DFT results

| compound | symmetry | case | method | remark | result |
|---|---|---|---|---|---|
| SiH<sub>3</sub>SiHSiH<sub>3</sub> on CoSi(100) with mixed Co/Si termination and an iPr-amd precoverage of 1.3 per nm² | - | 1.56 nm² cell, iPr-amd: N,N'-diisopropylacetamidinate | rev-vdW-DF2 | this method missed its lab check on clean surfaces | E<sub>f</sub> (vs. SiH<sub>4</sub>(g), H<sub>2</sub>(g)) -2.63 eV |
| cubic InP | F-43m, cubic | interstitial lithium at the 30° Shockley partial with an phosphorus core, Burgers vector 1/6⟨112⟩, line along ⟨110⟩, glide plane (111), core structure: glide set, with its core atoms paired along the line, one defect per 16.7 Å of line | r2SCAN | not checked against measurements; includes the potential of a charged line, which depends on the cell | ε(+1/-1) − E<sub>VBM</sub>,bulk at the core 0.56 eV |